Simulation summary

1. Ni4B3 (space group Pnma, #62): r²SCAN net magnetic moment μ 0.00 Bohr magnetons per atom